{"formula": "clean InAs(001)-β2(2×4)", "case": "reaction PH2C(CH3)3(g) → PHC(CH3)3* + H* (dissociative adsorption; PHC(CH3)3 goes to the In atom and H to the As atom) at a threefold atom at the trench's edge and the dimer atom that it bears (bare In and bare As), cell cross-section 2.96 nm² parallel to the surface", "xc": "r²SCAN+rVV10", "length of the new P-In bond in the product [Å]": 2.53, "length of the new H-As bond in the product [Å]": 1.51}